Computed values

At the PBEsol ΔSCF on r²SCAN+rVV10 geometries level, a Ru atom (in C8H10ORu; bonded to 7 C, and to 3 Ru of the surface) of reacted RuCpEt(CO)2 (split into C8H10ORu (on Ru) and CO (on Ru)) on clean Ru(0001) surface (surface concentration Γ = 0.99 nm⁻²) (remark: its lab check passed, but had no case like this; other products may be lower; less sure for a transition metal in a compound) shows a Ru 3d5/2 core-electron binding energy (CEBE) from EF on a scale anchored to one measured line of 280.28 eV and a XPS chemical shift of Ru 3d5/2 from the substrate component of 0.29 eV.